Computed values

Task: estimate the HSE06 hybrid DFT result for Mg4Hg6Te3S5Se2 in C2, No. 5.
Answer: mixing enthalpy with respect to I-4m2 Mg2Hg3S4Se and I-4m2 Mg2Hg3Te4Se 27.85 meV per atom